Task: estimate the hybrid DFT (HSE06) result for Ga5 Ti5 Zn2 (C2/m).
Answer: DOS near EF (about ±0.4 eV) 0.390 states/eV per atom

Q: What does MACE-MPA-0 (machine-learned potential) give for Ge4 Ni1 Pt3 Si4 (P4/mmm)?
A: The mixing energy relative to NiSiGe and PtSiGe in the P4/mmm structure is 5.591 meV atom⁻¹.

Task: estimate the DFT (PBEsol) result for the (010) surface of K2CaSn2S4 (C2/m) (4.0 Å film).
Answer: specific surface energy 0.3 J/m^2

Task: estimate the sX-LDA result for As4 Bi3 Pt4 Sb1 (R3).
Answer: theoretical band gap 0.0 eV

Task: estimate the DFT (r2SCAN) result for the (010) facet of Mg1 Ni1 Si1 (Pnma) (thickness t = 7.9 Å).
Answer: E_vac − EF 4.4 eV

Task: estimate the DFT (LDA) result for the (11-20) facet of Ni1 Ru1 Si3 W1 (R3m) (thickness t = 5.8 Å).
Answer: E_vac − EF 4.9 eV

Q: What does PBEsol+DMFT give for the (0001) facet of Fe3 Pt1 (P63/mmc) (thickness t = 10.6 Å)?
A: The theoretical band gap is 0.0 eV.

Task: estimate the MACE-MPA-0 (machine-learned potential) result for an arsenic-on-silicon substitution (As_Si) (site 6 of 6) in Ge3 Si6 Sn1 (R3m) (1 out of 42) (remark: doubtful).
Answer: substitutional energy 0.2 eV

Q: What does MACE-MPA-0 (machine-learned potential) give for In1 Pb3 Pd2 (Fmm2)?
A: The mean atomic volume is 23 A^3/atom.

Task: estimate the DFT (r2SCAN) result for a tantalum-on-chromium substitution (Ta_Cr) in Cr1 K1 Li1 O4 (I-4) (1 out of 4).
Answer: a 5.557 angstrom, cell parameter along the c axis 8.173 angstrom and volume change per atom 3.682 %

Task: estimate the hybrid DFT (HSE06) result for a vanadium-on-gallium substitution in hexagonal InGaO3 (1 out of 6).
Answer: theoretical largest eigenvalue gap in the neighborhood of the Fermi level 1.834 eV, theoretical energy gap between occupied and unoccupied states 1.548 eV, net spin magnetisation per cell 2 Bohr magnetons and largest on-site spin moment 1.849 Bohr magnetons
In the lab, undoped InGaO3 (β-Ga2O3 type, C2/m) shows a band gap of 3.3 eV (approximate).

Task: estimate the hybrid DFT (HSE06) result for As2 Ga4 In1 P3 (Imm2).
Answer: theoretical band gap 1.9 eV

Q: What does DFT (r2SCAN) give for the (11-20) facet of Al2 C2 Mo1 Nb3 (P3m1) (thickness t = 4.6 Å)?
A: The specific surface energy is 2.6 J/m^2.

Task: estimate the MS-B86bl result for NbPtGe (Pnma).
Answer: mean atomic volume 16 A^3/atom

Q: What does hybrid DFT (HSE06) give for As substituting for Sb in Ba6PtSb2 (P31m) (1 in 6)?
A: The DOS near EF (about ±0.4 eV) is 0.704 states/eV per atom.

Task: estimate the rVV10 result for a neutral molybdenum vacancy (V_Mo) (next to 6 S) in Mo3 Nb1 S7 Se1 (Cm) (24 atoms per supercell) (remark: doubtful: the cell, or its vacuum, may be too small for this result).
Answer: DOS near EF (about ±0.4 eV) 0.203 states/eV per atom

Q: What does MACE-MPA-0 (machine-learned potential) give for Ag3 B2 Ga1 O12 Zn6 (I222)?
A: The Hill-averaged shear modulus GH is 42.52 GPa, the Hill Young's modulus EH is 115.2 GPa, the maximum zone-centre phonon frequency ω_max of the modelled cell is 823.7 cm-1, the mixing energy relative to AgZn2BO4 and AgZn2GaO4 in the I-42m structure is 8.786 meV atom⁻¹, the Poisson's ratio from the Hill-averaged bulk and shear moduli is 0.355 and the polycrystalline longitudinal elastic wave velocity vl is 5.636 km s⁻¹.

Task: estimate the TM result for Cd1 Fe1 Ge2 O6 (C2/c).
Answer: DOS near EF (about ±0.4 eV) 0.266 states/eV per atom and largest on-site spin moment 0.008 Bohr magnetons

Q: What does MACE-MPA-0 (machine-learned potential) give for a neutral palladium interstitial (Pd_i) in F6 Pd1 Zr1 (R-3) (32 atoms per supercell, pure elements as reference)?
A: The E_form is 2.3 eV.

Q: What does r2SCAN+SOC give for an aluminum-on-silicon substitution (Al_Si) (site 1 of 2) in Co4 Ge1 Mo4 Si3 (C2) (1 out of 9)?
A: The DOS near EF (about ±0.4 eV) is 0.671 states/eV per atom.

Task: estimate the hybrid DFT (HSE06) result for Ag1 Au1 Zr6 (I4/mmm).
Answer: theoretical band gap 0.0 eV

Q: What does DFT (PBEsol) give for a neutral Zr vacancy in Li2MnZrSe4 (P2/m) (32-atom cell, from the pure elements) (remark: not the ground state)?
A: The E_form is 4.1 eV.

Task: estimate the DFT (r2SCAN) result for Cd3 Mg1 Y2 Zn1 (Cm).
Answer: crystallographic density Dx 6.201 g/cm3, avg. NN distance rNN 2.825 angstrom, a 10.75 angstrom, cell parameter along the b axis 4.730 angstrom, cell parameter along the c axis 6.727 angstrom and ∠(a, c) of the conventional cell 108.8 °

Task: estimate the DFT (LDA) result for a selenium-on-antimony substitution (Se_Sb) (site 3 of 3) in Al1 As4 Ga6 Sb3 (Cm) (1 out of 9) (remark: doubtful: it includes the strain energy of another functional's geometry).
Answer: substitutional energy -0.3 eV